1. the reaction Si3H8* → SiH3SiHSiH3* + H* on Si-terminated Mo3Si(110) precovered with 7.4 Br per nm², 1.35 nm² cell: harmonic transition-state theory on rev-vdW-DF2 (remark: this method missed its lab check on clean surfaces' barriers; the layer rearranges into a higher form than its reference, and a lower one may exist; the saddle has no imaginary mode on a rigid slab) base-10 logarithm of the per-site reverse rate constant in s⁻¹ at 300 °C and unit coverages 9.4
2. reaction AlH(dmap)* → AlH* + dmap* on Al/Cu-terminated η2-CuAl(001) (axes b < c < a), dmap: 1-dimethylamino-2-propoxide: r²SCAN+rVV10//rev-vdW-DF2 (remark: the same calculation in rev-vdW-DF2 missed its lab check) intrinsic activation energy of the surface step, from the adsorbed reactant 1.49 eV
3. antipolar orthorhombic (Pbca) ZrO2 doped with 3.12 cat.% Be, charge-compensated by oxygen vacancies on 1.56% of the O sites, ε_xx = ε_yy = -2% referred to the polar phase's (001) plane, this phase's own lowest-energy orientation, one SQS realization, Zr31BeO63: DFT (LDA) (remark: not checked against measurements) total energy relative to the ferroelectric orthorhombic (Pca2_1) film -44.6 meV per formula unit
4. hexagonal La2O3 (space group P-3m1), Zr on La's site next to a vacancy of La, in its lowest form at each charge: DFT (r2SCAN) (remark: one charge would lose its carrier to a band; not checked against measurements) (3-/2-) level relative to the valence band maximum 4.25 eV, shift per unit pressure of the (-2/-3) defect level measured from the valence band edge, E_T − E_V 17 meV/GPa, pressure coefficient of E_C − ε(-2/-3) -15 meV/GPa